Task: estimate the DD-r2SCAN result for Ni$_{\mathrm{In}}$ in c-indium oxide (In site type: 6 × O at mean 2.18 Å, spin polarization 0 μB at q = +1 and 1 μB at q = 0) (remark: a lower electronic state was found; such values missed their lab check).
Answer: vertical PL energy, conduction band electron captured by the defect at q = +1 1.13 eV and vertical optical transition energy for electron ionization at q = 0 3.46 eV